Computed values

t-HfO2 (101) slab in vacuum (P42/nmc, 6 cation layers), planes indexed in a 3.6 Å × 3.6 Å × 5.2 Å cell, no surface passivation, 2 substitutional Al (Hf site, top cation layer) and 1 vacant O site per 45 Å² cell | LDA on r2SCAN+rVV10 geometries (remark: the same calculation in r2SCAN+rVV10 missed its lab check; the doped film is only metastable; the doped film is only metastable with the dopants in the middle) | E_seg (referenced to the film center, negative if favorable): -0.508 eV per Al